{"compound": "1T-niobium disulfide", "method": "LDA+SOC", "density of states within about 0.4 eV of the Fermi level [states/eV per atom]": 0.532}
{"compound": "rhombohedral Hf-V-Fe compound Hf3VFe8", "space_group": "R3m", "method": "r2SCAN+rVV10", "remark": "doubtful", "density of states within about 0.4 eV of the Fermi level [states/eV per atom]": 0.652, "spin polarisation near the Fermi level [%]": -26.98, "largest spin moment on one atom [μB]": 2.503}
{"compound": "α-tellurium dioxide", "space_group": "P41212", "system": "Mn substitutional on Te, 1 in 16", "method": "HISS", "computed widest gap near the Fermi level [eV]": 3.045, "computed gap between filled and empty levels [eV]": 3.045, "net spin moment of the cell [μB]": 3, "largest spin moment on one atom [μB]": 2.580, "measured": "undoped TeO2 (P41212): optical gap = 3.5 eV"}
{"compound": "tetragonal CaRh4P3 (calcium rhodium phosphide)", "space_group": "P4/mmm", "method": "HSE06", "density of states within about 0.4 eV of the Fermi level [states/eV per atom]": 0.260}
{"compound": "monoclinic RhCuSe4 (rhodium copper selenide)", "space_group": "P2/m", "method": "r2SCAN", "density of states within about 0.2 eV of the Fermi level [states/eV per atom]": 0.150}
{"compound": "Nb2Co2In", "space_group": "P4/mbm", "system": "(101) surface, 8.4 Å film", "method": "BLYP", "remark": "doubtful: it includes the strain energy of another functional's geometry", "surface energy [J/m2]": 1.5}
{"compound": "tetragonal Ti-In-Al compound Ti3InAl2(1 1 0)", "space_group": "P4/mmm", "system": "8.1 Å film", "method": "r2SCAN+SOC", "density of states within about 0.2 eV of the Fermi level [states/eV per atom]": 1.066}
{"compound": "B-Ta2O5", "space_group": "C2/c", "system": "Ga substituting for Ta, 12.5% Ga", "method": "HSE06", "lattice constant a [Å]": 12.76, "lattice constant b [Å]": 4.894, "lattice constant c [Å]": 5.543, "mean distance from the doped site to its 6 nearest neighbours [Å]": 1.980, "change in volume per atom [%]": 0.262}
{"compound": "alpha′-Ag3In", "system": "Li substitutional on In, 1 in 8", "method": "r2SCAN+rVV10+SOC", "remark": "doubtful", "substitution energy [eV]": -0.4}
{"compound": "monoclinic Hf5TiN5 (hafnium titanium nitride)", "space_group": "C2/m", "system": "(1 0 0) surface, 9.4 Å film", "method": "r2SCAN", "surface energy [J/m2]": 3.0}
{"compound": "trigonal Co-Pd-Ni compound Co6PdNi(11-20)", "space_group": "P3m1", "system": "6.3 Å film", "method": "r2SCAN", "density of states within about 0.2 eV of the Fermi level [states/eV per atom]": 0.814, "spin polarisation near the Fermi level [%]": -66.44, "largest spin moment on one atom [μB]": 2.197}
{"compound": "tetragonal Zr2VAuN (zirconium vanadium gold nitride)", "space_group": "P4/mmm", "system": "Cr substitutional on vanadium, 12.5% Cr", "method": "PBEsol+DMFT", "largest lasting moment of a d shell in the paramagnet [μB]": 2.845, "largest instantaneous moment of a d shell [μB]": 3.266}